First-principles data

r²SCAN+rVV10 on r²SCAN geometries run on tantalum nitride (TaN) (No. 187), brittle cleavage along a (10-10) sheet of Si solutes occupying N lattice sites, WC-type structure, 2.95 Si per nm² or 1 per 4 primitive cells of the plane, neutral cell, cut between atomic planes 1.70 Å apart, with N outermost on one side and Ta on the other (remark: not checked against measurements; r2SCAN probably overstates the clean faces' magnetism; the guest affects this cut only indirectly) finished: change in the rigid work of separation per Si atom (from the pure crystal's) = -1.58 eV, peak traction (in rigid separation, estimated at r2SCAN's peak opening) = 56.3 GPa, relative change in the peak traction (from the pure crystal's, estimated at r2SCAN's peak opening) = -13.4 %